First-principles data

We ran LDA on a neutral Sn monovacancy in AgCuNiSn in P21/m, No. 11 (calculated in a cell of 32 atoms) and found that its density of states within about 0.4 eV of the Fermi energy is 0.464 states/eV per atom.
We ran r²SCAN on a neutral Ni monovacancy (site 2 of 3) in IrNi4Pd3Si8 in Cm, No. 8 (calculated in a cell of 32 atoms) and found that its density of states within about 0.4 eV of the Fermi energy is 0.294 states/eV per atom.
When Br3KSr in Cmcm, No. 63 is calculated with r²SCAN, the average electron effective mass is 0.37 m_e.
We ran PBEsol on Bi substituting for In (site 3 of 3) in Pt3In2 in P63/mmc (1 in 16) and found that its density of states within about 0.4 eV of the Fermi energy is 0.250 states/eV per atom.
When Mn-site Cd in AlFe2Mn in I4/mmm, No. 139 (1 out of 8) is calculated with PBEsol, the substitutional energy is 2.5 eV.
When the (110) surface of Rh8Ni in I4/mmm (5.6 Å film) is calculated with MACE-MPA-0 (machine-learned potential), the γ_surf is 2.2 J/m2.
When the Ga2GeSr2(010) surface in C2/m, No. 12 (t_film = 4.2 Å) is calculated with PET-MAD-S 1.6 (machine-learned potential), the γ_surf is 0.7 J/m2.
We ran HSE12s+SOC on B substituting for C (site 3 of 3) in Zr8C4O3 in C2/m (1 in 8) and found that its density of states within about 0.4 eV of the Fermi energy is 0.270 states/eV per atom.
We ran PBEsol on the (100) surface of BaCaLa in P4/nmm (7.8 Å film) and found that its electron work function is 2.6 eV.
When the (100) surface of Ta2MoGa2 in P4/mbm (6.7 Å film) is calculated with PET-OMAD-S (machine-learned potential), the γ_surf is 2.6 J/m2.
We ran PBEsol on Ni-site Bi in delta-Al3Ni2 in P-3m1, No. 164 (1 out of 12) and found that its substitutional energy is 4.3 eV.
When the yttrium fluoroselenide(11-20) surface in P63/mmc, No. 194 (t_film = 9.9 Å) is calculated with HISS, the computed minimum direct band gap is 3.561 eV.